Computed values

At the r2SCAN meta-GGA level, Sc3Ni3Al [Cmcm] shows a volume per atom of 16.2 Å³ per atom.
According to r2SCAN meta-GGA, Nb4MgO10 [P1, triclinic] has a volume per atom of 11.8 Å³ per atom.
According to r2SCAN meta-GGA, AgLaTe2 [P2_1/c, monoclinic] has a volume per atom of 30.5 Å³ per atom.
At the r2SCAN meta-GGA level, Sc5CO5 [C2/m, monoclinic] shows a volume per atom of 11.9 Å³ per atom.